ordered Mg0.5Zn0.5Se (R-3m)
functional: PBEsol on HSE06 bands + spin-orbit coupling
electron mobility at 300 K (mean over directions): 173.3 cm²/(V s)
electron mobility at 300 K (in the basal plane): 174.1 cm²/(V s)
electron mobility at 300 K (along c): 171.9 cm²/(V s)
electron mobility at 300 K (in the strained plane, on average): 174.1 cm²/(V s)
electron mobility at 300 K (normal to the strained plane): 171.9 cm²/(V s)
hole mobility at 300 K (mean over directions): 13.34 cm²/(V s)

zinc-blende TiC (F-43m)
functional: PBEsol on HSE06 bands + spin-orbit coupling
remark: doubtful
electron mobility at 300 K (mean over directions): 330.4 cm²/(V s)